DFT results

GGA-PBE run on fluorite-type PtSn2 (111) surface, slab thickness = 7.6 Å finished: computed band gap = 0.00 eV